Compound, Case, Method, Remark, Ru 3d5/2 binding energy shift relative to the substrate peak [eV]
bare RuAl(110), "surface Ru atom (bonded to H, 6 Al and 4 Ru, and to C of the adsorbate; 0.1 Å above the adsorbate-free surface's top heavy atom; one of 2 alike) beside intact adsorbed (2,4-dimethylpentadienyl)(ethylcyclopentadienyl)ruthenium, coverage 1.00 per nm²", RPBE ΔSCF on r2SCAN+rVV10 geometries, "its lab check passed, but had no case like this; partly dissociated, with a bond stretched by over 18%", 0.10